Simulation summary

| compound | symmetry | case | functional | remark | result |
|---|---|---|---|---|---|
| Cs2InCl5 | P4/mmm | +1% uniaxial strain along [100], other dimensions held | r2SCAN meta-GGA | - | ΔE vs. the undeformed cell 0.225 meV per atom; uniaxial normal stress (compression negative) 0.196 GPa |
| Ag5Al4 | P-1 | +0.75% uniaxial strain along [001] | EAM (force field) | - | ΔE vs. the undeformed cell 0.277 meV per atom; uniaxial normal stress (compression negative) 0.688 GPa |
| Mo2 Te6 W1 | C2/m | (001) in-plane biaxial strain of +2.4% | rVV10 | - | ΔE vs. the undeformed cell 6.677 meV per atom; mean biaxial stress (tension positive) 1.570 GPa |
| Co1 Cu3 Pt2 | Pmmm | (001) in-plane biaxial strain of +0.5% | PET-OMat-S (machine-learned potential) | - | ΔE vs. the undeformed cell 0.612 meV per atom; mean biaxial stress (tension positive) 1.497 GPa |
| Cd2 Hg4 S3 Se3 | Cm | (100) in-plane biaxial strain of -0.8% | r2SCAN meta-GGA | - | ΔE vs. the undeformed cell 0.497 meV per atom; mean biaxial stress (tension positive) -0.326 GPa |
| C5 Cr1 Mo2 W2 | Amm2 | (001) in-plane biaxial strain of -3% | PET-OMat-S (machine-learned potential) | - | ΔE vs. the undeformed cell 49.69 meV per atom; mean biaxial stress (tension positive) -27.49 GPa |
| 6H-SiC | P63mc | +1.5% shear strain between [1-100] and [11-20] | Tersoff (force field) | - | ΔE vs. the undeformed cell 1.314 meV per atom; tangential stress 2.712 GPa |
| F1 N2 Rb2 | C2/m | [001], [010] shear strain component = +3.6% | PET-MAD-S 1.6 (machine-learned potential) | - | ΔE vs. the undeformed cell 1.188 meV per atom; tangential stress 0.464 GPa |
| Al4 Cu1 Ni1 | P3m1 | (101̄0) in-plane biaxial strain of -2% | r2SCAN meta-GGA | doubtful | ΔE vs. the undeformed cell 8.037 meV per atom |
| Fe2 Si1 | P3̄m1 | (0001) in-plane biaxial strain of -0.5% | DFT (PBEsol) | - | ΔE vs. the undeformed cell 0.977 meV per atom; mean biaxial stress (tension positive) -2.804 GPa |
| Al1 As1 Ga2 In2 P4 | Cm | uniaxial ε_[100] = +2.4%, ε_⊥ = 0 | PET-OMat-S (machine-learned potential) | - | ΔE vs. the undeformed cell 5.294 meV per atom; uniaxial normal stress (compression negative) 2.945 GPa |
| As2 Ge1 Te4 | R3̄m | (0001) in-plane biaxial strain of -1% | r²SCAN+rVV10 | - | ΔE vs. the undeformed cell 1.756 meV per atom; mean biaxial stress (tension positive) -1.010 GPa |